DFT results

[HSE] BaMg5Bi4 intermetallic [P-3m1], H in an interstitial position: transition level above valence band (+1/-1) = 0.39 eV, transition level below conduction band (+1/-1) = 0.20 eV
[r2SCAN with HSE06 band edges] Zn2GeSiN4 [P21], Si vacancy (remark: further charges may be stable): transition level above valence band (+2/+1) = 1.52 eV, transition level below conduction band (+2/+1) = 2.64 eV, transition level above valence band (+1/0) = 2.14 eV, transition level below conduction band (+1/0) = 2.02 eV, transition level above valence band (0/-2) = 2.82 eV, transition level below conduction band (0/-2) = 1.34 eV